Computed values

the gas-phase reaction Hf(OEt)4 → Hf(OH)(OEt)3 + C2H4; transition-state theory on r²SCAN-D4//PBE0-D3(BJ) (remark: not checked against measurements); common logarithm of the unimolecular rate coefficient in the high-pressure limit (s⁻¹), 200 °C: -15.4; common logarithm of the unimolecular rate coefficient in the high-pressure limit (s⁻¹), 300 °C: -10.3; common logarithm of the unimolecular rate coefficient in the high-pressure limit (s⁻¹), 400 °C: -6.8
the reaction SiCl2OC(CH3)(CHC(CH3)(O))* → SiClOC(CH3)(CHC(CH3)(O))* + Cl* on Si-terminated CoSi2(111); harmonic transition-state theory on RPBE//rev-vdW-DF2; log10 of the forward rate coefficient in s⁻¹ at 200 °C: 11.5; log10 of the forward rate coefficient in s⁻¹ at 300 °C: 11.7; log10 of the forward rate coefficient in s⁻¹ at 400 °C: 11.9; 300 °C reverse rate constant per site at unit coverages, log10(k/s⁻¹): 12.6
hydrolytic cleavage of the silicon–carbon bond in Si(OH)3-CH2SiH3 (a molecular model for SiC or SiCO) by H3O⁺ in aqueous acid, 1 further explicit water, etchant at 1 mol/L, dissociative path; r²SCAN-D4/SMD//B3LYP-D4 (remark: this method missed its lab check; no saddle was found, so a constrained structure stands in for it; with so few waters the separated reactants lie too high, so the etchant seems too reactive); Gibbs energy of the second transition state relative to the separated reactants (Si-C breaks, 25 °C): 133.6 kJ/mol; Gibbs energy ΔG of transition state 3 (silicon–oxygen bond formation) at 25 °C with respect to the reactants at infinite separation: 108.5 kJ mol⁻¹
tetragonal BaTiO3 [P4mm], Ta on Ba's site, with the pure elements as reservoirs; rev-vdW-DF2 with HSE06 band edges (remark: the perfect host is probably unstable at 0 K; not checked against measurements); E_form (E_F at midgap): 0.45 eV; favored charge state for the Fermi level at the gap center: 3 e
Al at an Zr site in a-Zr41Si11N48, unweighted average over sites; RPBE on r²SCAN geometries (remark: not checked against measurements; a learned potential made the glass; sites were chosen for an easy hop of the host's atom); impurity–vacancy binding energy with a neighboring V_Zr (positive values mean attraction): -0.25 eV; activation barrier for a jump into an adjacent vacant Zr site: 1.12 eV; activation energy offset from zirconium self-diffusion by vacancy hopping (migration energy difference minus vacancy binding energy): -0.45 eV
CH3C(C)CH2 adsorbed on Ru(10-15); rev-vdW-DF2; total net Bader charge summed over the adsorbate atoms: -0.67 e; work function shift on adsorption at 1 adsorbate per 1.35 nm²: -0.40 eV; highest adsorbate normal-mode frequency (harmonic approximation): 3047 cm^-1
gas-phase dissociation MoO(Me-amd)⁺ → Mo(Me-amd) + O⁺, Me-amd: N,N'-dimethylacetamidinato; ωB97M-V//ωB97X-D3(BJ) (remark: not checked against measurements); dissociation energy at 0 K: 14.63 eV
initially clean β-Si3N4(10-10) with 3.0 N/nm² replaced by Cl (3 Cl per N), A = 1.32 nm² per surface cell; r²SCAN+rVV10 (remark: a rebuilt layer, which a real surface needn't reach; this coverage is unstable against its neighbours, or a lower structure was missed); initial mean Bader charge of surface Si later bonded to 1 added Cl: 3.12 e; final-state mean Bader charge of surface silicon bonded to 1 added Cl: 3.15 e; mean d(Si–N) of intact back bonds, pre-modification, surface Si receiving 1 added Cl: 1.645 Å; post-modification average Si–N back-bond distance (unbroken bonds) at surface Si sites with 1 added Cl: 1.761 Å